N diffusion along the Σ11 (113)[1-10] symmetric tilt grain boundary in fcc Ir
functional: RPBE
remark: the same calculation in r2SCAN missed its lab check
relative energy of substitutional N, referenced to the most stable N state there: 0.69 eV
relative energy of interstitial N, referenced to the most stable N state there: 0.00 eV

N diffusion along the coincidence interface of Rh(111) with TiN(001), 16:11 surface unit cells, twist angle 4.3°, in-plane strain in TiN of 2.4% and -0.8%
functional: RPBE
remark: the same calculation in r2SCAN missed its lab check; an idealized interface
relative energy of substitutional N, referenced to the most stable N state there: 0.89 eV
relative energy of interstitial N, referenced to the most stable N state there: 0.00 eV